SrAsPN4 in Cc, on the lattice of CaAsPN4
functional: r²SCAN50+SOC
calculated energy gap: 7.9 eV